DFT results

crystal  space group  case  functional  result  experiment
L12 CrNi3  Pm-3m  -  r²SCAN  crystallographic density Dx 8.62 g cm⁻³; energy above the convex hull of competing phases 22 meV atom⁻¹; cohesive energy of the solid 4.34 eV per atom; density of states at the Fermi energy 1.03 per eV per atom  -
Ag2MgGeS4  I-4  -  r²SCAN  crystallographic density Dx 4.10 g cm⁻³; energy above the convex hull of competing phases 2 meV atom⁻¹; cohesive energy of the solid 3.53 eV per atom  -
cubic Na3Os4O12  Im-3, cubic  -  r²SCAN  crystallographic density Dx 7.87 g cm⁻³; energy above the convex hull of competing phases 28 meV atom⁻¹; cohesive energy of the solid 4.99 eV per atom; density of states at the Fermi energy 0.53 per eV per atom  -
tetragonal HfTe4  P4/mcc, tetragonal  -  r²SCAN  crystallographic density Dx 7.07 g cm⁻³; energy above the convex hull of competing phases 32 meV atom⁻¹; cohesive energy of the solid 3.67 eV per atom; density of states at the Fermi energy 0.15 per eV per atom  -
tetragonal Mg15PdS16  I4/mmm, tetragonal  no spin  r2SCANh  crystallographic density Dx 2.90 g cm⁻³  -
CoW3(PO4)6  R3  -  r2SCAN+U  crystallographic density Dx 4.21 g cm⁻³; energy above the convex hull of competing phases 17 meV atom⁻¹  -
trigonal RbFeMo2O8  P-3m1, trigonal  -  r2SCAN+U  crystallographic density Dx 3.63 g cm⁻³; energy above the convex hull of competing phases -9 meV atom⁻¹  -
hexagonal Ce5Ge3C  P63/mcm, hexagonal  -  r²SCAN  crystallographic density Dx 7.10 g cm⁻³; energy above the convex hull of competing phases 41 meV atom⁻¹; cohesive energy of the solid 5.06 eV per atom; density of states at the Fermi energy 1.05 per eV per atom  -
tetragonal NdCr2Si2C  P4/mmm, tetragonal  -  r²SCAN  crystallographic density Dx 6.03 g cm⁻³; energy above the convex hull of competing phases 28 meV atom⁻¹; density of states at the Fermi energy 0.43 per eV per atom  -
tetragonal NaInAl2Te4  I422, tetragonal  -  r2SCAN+rVV10  crystallographic density Dx 4.95 g cm⁻³; energy above the convex hull of competing phases 17 meV atom⁻¹; cohesive energy of the solid 3.29 eV per atom  -
rhombohedral Nb3Cr8Al  R3m, rhombohedral  -  r²SCAN  crystallographic density Dx 7.42 g cm⁻³; energy above the convex hull of competing phases 193 meV atom⁻¹; cohesive energy of the solid 4.11 eV per atom; density of states at the Fermi energy 0.55 per eV per atom  -
orthorhombic ordered Mg0.75Cd0.25O  Pmn21, orthorhombic  -  r²SCAN  crystallographic density Dx 4.04 g cm⁻³; energy above the convex hull of competing phases 106 meV atom⁻¹; cohesive energy of the solid 4.63 eV per atom  -
tetragonal Ta2Se  P4/nmm, tetragonal  -  r2SCAN+D4  crystallographic density Dx 12.79 g cm⁻³; energy above the convex hull of competing phases -3 meV atom⁻¹; density of states at the Fermi energy 0.64 per eV per atom  -
cubic WRh31  Pm-3m, cubic  -  revTPSS  crystallographic density Dx 12.89 g cm⁻³; density of states at the Fermi energy 1.19 per eV per atom  -
Ba8Sr23MgO32  Pmmm  -  PBE0  crystallographic density Dx 5.25 g cm⁻³; energy above the convex hull of competing phases 71 meV atom⁻¹  -
tetragonal Cr2TeO6  P42/mnm, tetragonal  -  r²SCAN  crystallographic density Dx 5.81 g cm⁻³; energy above the convex hull of competing phases -77 meV atom⁻¹; cohesive energy of the solid 4.81 eV per atom  -
HfRuBi  F-43m  -  r²SCAN  crystallographic density Dx 12.39 g cm⁻³; energy above the convex hull of competing phases 298 meV atom⁻¹; cohesive energy of the solid 5.26 eV per atom; density of states at the Fermi energy 1.09 per eV per atom  -
Ag16Mg7Ga8GeF56  C2/m  -  r²SCAN  crystallographic density Dx 5.20 g cm⁻³; energy above the convex hull of competing phases 36 meV atom⁻¹; cohesive energy of the solid 4.01 eV per atom  -
orthorhombic BaGe2  Pnma, orthorhombic  -  r²SCAN  crystallographic density Dx 5.11 g cm⁻³; energy above the convex hull of competing phases -60 meV atom⁻¹; cohesive energy of the solid 3.90 eV per atom  density 5.14 g/cm³ (orthorhombic BaSi2 type)
SmAgZnP2  P2/m  -  HSE  crystallographic density Dx 6.43 g cm⁻³; energy above the convex hull of competing phases 16 meV atom⁻¹  -
orthorhombic CaPt3O6  Cmmm, orthorhombic  -  r²SCAN  crystallographic density Dx 10.08 g cm⁻³; energy above the convex hull of competing phases -37 meV atom⁻¹; cohesive energy of the solid 4.86 eV per atom  -
La2HgO2S2  C2/m  -  r²SCAN  crystallographic density Dx 5.80 g cm⁻³; energy above the convex hull of competing phases -8 meV atom⁻¹; cohesive energy of the solid 5.39 eV per atom  -
cubic As4O6  -  -  r²SCAN  crystallographic density Dx 3.72 g cm⁻³; cohesive energy of the solid 4.11 eV per atom  density 3.865 g/cm³ (arsenolite (cubic), 298 K), cohesive energy 4.1007 eV per atom (arsenolite, 0 K)
Sn5Te7  C2/m  -  r2SCAN+rVV10  crystallographic density Dx 6.34 g cm⁻³; energy above the convex hull of competing phases 42 meV atom⁻¹; cohesive energy of the solid 3.11 eV per atom; density of states at the Fermi energy 0.36 per eV per atom  -
Mn3Ni9In3Al  Pm-3m  -  r²SCAN  crystallographic density Dx 8.49 g cm⁻³; energy above the convex hull of competing phases 78 meV atom⁻¹; cohesive energy of the solid 4.12 eV per atom; density of states at the Fermi energy 0.70 per eV per atom  -
tetragonal ordered Hf0.8Zr0.2N  I4/m, tetragonal  -  GGA-PBEsol  crystallographic density Dx 12.66 g cm⁻³; energy above the convex hull of competing phases 22 meV atom⁻¹; density of states at the Fermi energy 0.31 per eV per atom  -
InTaSe2  P-6m2  -  r2SCAN+rVV10  crystallographic density Dx 8.49 g cm⁻³; energy above the convex hull of competing phases 16 meV atom⁻¹; cohesive energy of the solid 4.83 eV per atom; density of states at the Fermi energy 0.35 per eV per atom  -
ZrNbNi6  P4/mmm  -  r²SCAN  crystallographic density Dx 8.90 g cm⁻³; energy above the convex hull of competing phases 116 meV atom⁻¹; cohesive energy of the solid 5.25 eV per atom; density of states at the Fermi energy 1.00 per eV per atom  -
BaSr11Cu12Sc12Se36  Imm2  -  r²SCAN  crystallographic density Dx 5.30 g cm⁻³; energy above the convex hull of competing phases 1 meV atom⁻¹; cohesive energy of the solid 4.58 eV per atom  -
rhombohedral LaThCo4  R3m, rhombohedral  -  r²SCAN  crystallographic density Dx 10.21 g cm⁻³; energy above the convex hull of competing phases 107 meV atom⁻¹; cohesive energy of the solid 4.78 eV per atom; density of states at the Fermi energy 0.52 per eV per atom  -
Ba2ZnV2O8  P21/c  -  r2SCAN+U  crystallographic density Dx 4.78 g cm⁻³; energy above the convex hull of competing phases -6 meV atom⁻¹  -
hexagonal Co3GaPb2  P6/mmm, hexagonal  -  r²SCAN  crystallographic density Dx 9.97 g cm⁻³; energy above the convex hull of competing phases 321 meV atom⁻¹; cohesive energy of the solid 3.50 eV per atom; density of states at the Fermi energy 0.59 per eV per atom  -